1. rhombohedral LaZnO (R-3m): r2SCAN net magnetization 0.00 Bohr magnetons per atom
2. orthorhombic CsIn₂SbAs (Pmmn): PBEsol net magnetization 0.00 Bohr magnetons per atom
3. LiTb3Ir2 (P-3m1): r2SCAN (remark: 4f moments left out) net magnetization 0.00 Bohr magnetons per atom
4. monoclinic K₂₃Bi₉O₂₄ (Cm): r²SCAN+rVV10 net magnetization 0.00 Bohr magnetons per atom
5. tetragonal Si₂OS₃ (P-4n2): r²SCAN+rVV10 net magnetization 0.00 Bohr magnetons per atom
6. Tl2Sb2O(PO4)2 (C2/c): r2SCAN net magnetization 0.00 Bohr magnetons per atom
7. rhombohedral Li₂MgB₂ (R-3m): r²SCAN+rVV10 net magnetization 0.00 Bohr magnetons per atom
8. rhombohedral AsP₇ (R3): HSE06 net magnetization 0.00 Bohr magnetons per atom
9. rhombohedral K₈Bi₃Ta₅O₂₄ (R3): HSE06 net magnetization 0.00 Bohr magnetons per atom
10. Zn2AuAlTe4 (I-42m): r²SCAN+rVV10 net magnetization 0.00 Bohr magnetons per atom
11. orthorhombic calcium pyroniobate (Pna2₁): r2SCAN net magnetization 0.00 Bohr magnetons per atom
12. orthorhombic CdSb₂Se₂S₂ (Pnma): r²SCAN+D4 net magnetization 0.00 Bohr magnetons per atom
13. trigonal Cd₃SeS₂ (P-3m1): r²SCAN+rVV10 net magnetization 0.00 Bohr magnetons per atom
14. orthorhombic ZnBe₃Te₄ (Pmn2₁): r2SCAN net magnetization 0.00 Bohr magnetons per atom
15. tetragonal Lu₃Mg₂AlTi₂O₁₂ (I4₁/acd): r2SCAN net magnetization 0.00 Bohr magnetons per atom
16. CaGa2P2 (R-3m): HSE06+D3 net magnetization 0.00 Bohr magnetons per atom
17. triclinic Bi₃Mg₂Sb₃O₁₄ (P1): r2SCAN net magnetization 0.00 Bohr magnetons per atom
18. rhombohedral Li₄W₃O₈ (R3m): PBEsol net magnetization 0.00 Bohr magnetons per atom
19. TmCoH3 (Cmcm): r2SCAN (remark: 4f moments left out) net magnetization 0.00 Bohr magnetons per atom
20. ZrVGe (I4/mmm): r2SCAN net magnetization 0.00 Bohr magnetons per atom
21. hexagonal ErHg₂ (P6/mmm): r2SCAN (remark: 4f moments left out) net magnetization 0.00 Bohr magnetons per atom
22. tetragonal ScRu₄Ge₄ (I4/mmm): r2SCAN net magnetization 0.00 Bohr magnetons per atom
23. monoclinic WMoTe₄ (Cm): r2SCAN net magnetization 0.00 Bohr magnetons per atom
24. Na4Li2Lu4O9 (P21/m): HSE06 net magnetization 0.00 Bohr magnetons per atom